Calculated properties

Q: What does r2SCAN meta-GGA give for a Sr_K center in ordered K₀.₂Na₀.₈I [Immm, #71] (1 in every 5 substituted)?
A: The unit cell dimension a is 4.665 Å, the length of lattice vector b is 6.671 Å, the unit-cell edge length c is 23.40 Å, the average distance from the impurity site to the 6 nearest atoms is 3.301 Å and the atomic volume change ΔΩ/Ω_0 is 1.246 %.

Task: estimate the DFT (PBEsol) result for Mg4La3Ag4 [Immm].
Answer: unit cell dimension a 4.417 Å, length of lattice vector b 8.040 Å, unit-cell edge length c 14.96 Å, D_calc 5.908 g/cm³, average nearest-neighbor distance 2.915 Å and mean separation ⟨d⟩ between lanthanum and its 13 closest neighbors 3.419 Å